Calculated properties

B6AlInSb6As2 [Fmm2] by r2SCAN -> mean bond length at the In site for 4-fold coordination 2.632 Å
AlInGa6Te6S2 [Cm] by r2SCAN+D3(BJ) -> mean bond length at the In site for 4-fold coordination 2.611 Å, mean bond length at the Al site for 4-fold coordination 2.399 Å
AlIn3N4 [Amm2] by r2SCAN -> mean bond length at the In site for 4-fold coordination 2.154 Å
In3PAs2 [Pm] by r2SCAN -> mean bond length at the In site for 4-fold coordination 2.615 Å
ordered AuCuAl₁.₅In₀.₅Te₄ [C2] by r2SCAN -> mean bond length at the In site for 4-fold coordination 2.795 Å, mean bond length at the Al site for 4-fold coordination 2.652 Å
Ag3 Al1 Ga6 In2 La3 [F222] by r2SCAN -> mean bond length at the In site for 4-fold coordination 2.725 Å
As6 B1 Ga1 In4 [Pm] by r2SCAN -> mean bond length at the In site for 4-fold coordination 2.619 Å, mean bond length at the Ga site for 4-fold coordination 2.484 Å
ordered Sc₀.₃In₀.₁Ga₀.₂Al₀.₄N [C2] by HSE06 -> mean bond length at the In site for 4-fold coordination 2.139 Å, mean bond length at the Sc site for 4-fold coordination 2.073 Å